yttrium platinum arsenide (YPtAs) [P6₃/mmc, #194], neutral yttrium vacancy (VY), Y-rich growth conditions / r²SCAN / ΔEf 4.2 eV
rutile iron difluoride [P4₂/mnm, #136], neutral iron vacancy (VFe), Fe-rich growth conditions / r²SCAN+U / ΔEf 3.2 eV